| Compound | Symmetry | Case | Theory | Substitution energy [eV] |
|---|---|---|---|---|
| Al6Ge5 | R-3c | As at the Ge position (6-fold site), on 1 of 30 sublattice sites | DFT-PBEsol | 0.06 |